First-principles data

surface-bound CH₂C(O)CHCCH on aluminum-terminated NiAl(100) by rev-vdW-DF2 -> shortest C–Al bond length between adsorbate and surface 2.03 Å, shortest O–Al bond length between adsorbate and surface 1.88 Å, longest C-C bond length in the adsorbate 1.45 Å, r(C–O) within the adsorbate 1.34 Å
CH3CH(CH3)NCCH3 adsorbed on Al/Cu-terminated θ-CuAl2(101) by rev-vdW-DF2 -> shortest C–Al bond length between adsorbate and surface 2.06 Å, shortest C–Cu bond length between adsorbate and surface 2.28 Å, shortest N–Al bond length between adsorbate and surface 1.95 Å, longest C-C bond length in the adsorbate 1.53 Å, largest C-N bond length inside the adsorbate 1.49 Å
CCHCHCC adsorbed on Al-terminated D023-ZrAl₃(110) by rev-vdW-DF2 -> shortest C–Al bond length between adsorbate and surface 1.93 Å, shortest C–Zr bond length between adsorbate and surface 2.49 Å, longest C-C bond length in the adsorbate 1.44 Å, largest C-H bond length inside the adsorbate 1.10 Å
CH2CHCH adsorbed on Al/Rh-terminated RhAl(110) precovered with 4.0 Al(CH3) per nm², 1.01 nm² cell by rev-vdW-DF2 -> shortest C–Al bond length between adsorbate and surface 2.00 Å, shortest C–Rh bond length between adsorbate and surface 2.19 Å, r(C–H) within the adsorbate 1.10 Å, longest C-C bond length in the adsorbate 1.47 Å
CH₂CCHCCH on the Al/Cu-terminated η2-CuAl(001) surface, with a the longest and b the shortest cell axis by rev-vdW-DF2 -> shortest C–Al bond length between adsorbate and surface 1.99 Å, largest C-H bond length inside the adsorbate 1.11 Å, longest C-C bond length in the adsorbate 1.48 Å